First-principles data

## AlN(0001) with a 3:4 ratio of adsorbed F to top-layer Al, surface Al atom (bonded to F and 3 N; 1.7 Å below the adsorbate-free surface's top heavy atom) beside intact adsorbed HNMe2, at a coverage of 1.00/nm²
r2SCAN+rVV10 results
remark: the slab has an unscreened polarization field; a bond of the surface opens
bond length Al-F: 1.66 Å
shortest bond length Al-N: 1.90 Å
longest bond length Al-N: 1.93 Å

## diamond-cubic germanium, pair made of substitutional Al and F in an interstitial position (Al<sub>Ge</sub>–F<sub>i</sub>), charge 0, at the measured lattice, C1 point symmetry with approximate Cs
RPBE results
remark: the cell may be too small
bond length Al-F (at the defect, 64-site cell, one k-point): 1.774 Å